Simulation summary

monoclinic Nb1 S5 Se3 Ta1 W2 (space group Pm) | r2SCAN+rVV10 (remark: doubtful: it includes the strain energy of another functional's geometry) | ΔH_mix relative to TaNbW2Se8 (Pmm2) and TaNbW2S8 (Pmm2) -2.937 meV per atom